{"formula": "zinc-blende GaAs", "sg": "F-43m", "case": "N on As's site next to O on As's site, charge 0, spin 1/2, about Cs symmetry", "xc": "DD-PBE0 on HSE06 geometries", "remark": "this charge is never the stable one", "total spin population on the As atoms [electrons]": 0.30, "total spin population on the Ga atoms [electrons]": 0.56, "total spin population on the N atoms [electrons]": 0.08, "total spin population on the O atoms [electrons]": 0.05}